Calculated properties

Crystal; Symmetry; System; Functional; Conduction band minimum below the vacuum level [eV]; experimental value
α-quartz SiO2; P3221; (0001) surface, 9.1 Å film; TPSS; 4.3; SiO2 (amorphous): electron affinity = 0.9 eV (300 K, approximate)
In4AlP3As2; Cm; (010) surface, 4.2 Å film; LDA; 3.8; -
ordered Mg₀.₆Cd₀.₄O (010) surface; Immm; 4.4 Å film; r²SCAN+D3(BJ)-ATM; 3.0; -
ordered NiCl₁.₅Br₀.₅; C2/m; nanosheet, 1 layer; LDA; 5.6; -